When CaTcN2 in P6_3/mmc is calculated with a learned potential, which relaxed it where DFT didn't, the volume, as a learned potential alone relaxes it is 11.16 Å³ per atom, the formation energy, as a learned potential alone relaxes it is -0.435 eV per atom and the energy above rivals, as a learned potential alone relaxes it is 103 meV per atom.
We ran PBE, for the best-conducting or the mean polarisation on Cu2BeZn in P4/mmm (wavelength: 800, thickness: 10) and found that its energy of the lowest plasmon for the best-conducting or the mean polarisation is 14.65 eV.
As measured, PbB2O4 (amorphous) has a static permittivity of 17.7 (glass). When PbB2O4 in Pbcn is calculated with r2SCAN, the static permittivity is 14.2.
When PdAsSe in C2/c is calculated with r2SCAN+rVV10, the energy of formation is -0.34 eV per atom.
We ran r2SCAN+rVV10 on AlGeTe in R-3m and found that its hole mass in the heaviest direction is 1.07 mₑ, its holes' distance to the next band at their edge is 0.51 eV, its electrons' least distance to the next band, among the states near their edge is 1.12 eV, its holes' least distance to the next band, among the states near their edge is 0.41 eV and its mean mass of the heavier carrier is 0.35 mₑ.
When ScCuZn2 in Fm-3m is calculated with r2SCAN, the theoretical band gap is 0.00 eV.
When RbLa(CN2)2 in R-3m is calculated with r2SCAN+rVV10, the density is 3.38 g/cm³, the energy above competing phases is 76 meV/atom and the cohesive energy is 5.72 eV/atom.
When CdBr2F8 in P4/mcc is calculated with DD-RSH-CAM with spin-orbit coupling, the theoretical band gap is 6.93 eV.